Calculated properties

Calculations on BiRhSb (space group #14) with r²SCAN yield a L* of 79, a redness (a*) of -2, a CIE 1976 b* coordinate of -2 and a chroma in the CIE L*a*b* colour space of 2.
With r2SCAN+rVV10, we obtain for BO₃Sb (space group #2) a C24 of 9.4 GPa, a C25 of 6.3 GPa, a C26 of -21.0 GPa, a C34 of -3.6 GPa, a C35 of -8.1 GPa and a C36 of -0.8 GPa.
Calculations on Al₂CuSc (space group #63) with r²SCAN yield a DOS(EF) of 0.44 per eV per atom.
Calculations on CuO₂Pd (space group #53) with r²SCAN yield an electron effective mass m* of 2.20 m₀.
Calculations on BaF₈Na₂W (space group #2) with r2SCAN+U shifted to the HSE06 gap yield a static index of refraction (electronic only) of 1.50, an ε∞ of 2.25, an index of refraction at 589 nm of 1.52, a long-wavelength refractive-index anisotropy of 0.041, a birefringence (λ = 589 nm) of 0.046 and an optical absorption edge at 1 μm⁻¹ (direct transitions only) of 3.57 eV.
With r²SCAN, we obtain for InPtZn (space group #216) a platinum 5d density of states at the Fermi energy per eV per platinum atom of 0.23, a zinc 3d density of states at the Fermi energy per eV per zinc atom of 0.009, an indium 5s density of states at the Fermi energy per eV per indium atom of 0.10 and an indium 5p density of states at the Fermi energy per eV per indium atom of 0.56.
With r²SCAN, we obtain for V₂Zn₃ (space group #139) a formation enthalpy of -0.13 eV per atom.
With r²SCAN, we obtain for Ni₂S₃Sn (space group #164) a nickel 3d density of states at the Fermi energy per eV per nickel atom of 0.38, a tin 5s density of states at the Fermi energy per eV per tin atom of 0.17, a tin 5p density of states at the Fermi energy per eV per tin atom of 0.15 and a sulfur 3p density of states at the Fermi energy per eV per sulfur atom of 0.19.
Calculations on Mo₁₂PtSi₃ (space group #47) with r²SCAN yield a L* of 83, a redness (a*) of 1, a CIE 1976 b* coordinate of 1 and a chroma in the CIE L*a*b* colour space of 1.
With r²SCAN, we obtain for BaLaPd₂Zn₂ (space group #164) an electric field gradient (EFG) Vzz at barium nuclei of -7.86 ×10²¹ V/m², a ηQ(Ba) of 0.00, a magnitude of CQ(Ba) of 44.8 MHz, a maximum barium nuclear quadrupole resonance (NQR) frequency of 22.4 MHz, an electric field gradient (EFG) Vzz at lanthanum nuclei of 3.11 ×10²¹ V/m² and a ηQ(La) of 0.00.
With r2SCAN+rVV10, we obtain for C₈H₆N₄O₂ (space group #14) a carbon 2p occupation number per atom of 2.7, a centre of gravity of the occupied C 2p states with respect to the top of the valence band of -4.82 eV, a hydrogen 1s occupation number per atom of 0.7, a centre of gravity of the occupied H 1s states with respect to the top of the valence band of -6.01 eV, an oxygen 2p occupation number per atom of 4.7 and a centre of gravity of the occupied O 2p states with respect to the top of the valence band of -3.63 eV.
With r²SCAN, we obtain for osmium-189 Mössbauer spectra of Cr₅Os (space group #123) an Os isomer shift relative to a ¹⁸⁹Ir source of -0.84 mm/s.